Q: What does DFT (r2SCAN) give for a free-standing 0.71 nm thick (0001) film of tungsten carbide (P6̄m2) (5-atomic-layer slab, W termination on both surfaces, ordered Cl overlayer adsorbed on the upper one at a coverage of 6.8 atoms/nm²)?
A: The height of Cl above the film's highest atom is 1.79 Å and the shortest distance from adsorbed Cl to W is 2.48 Å.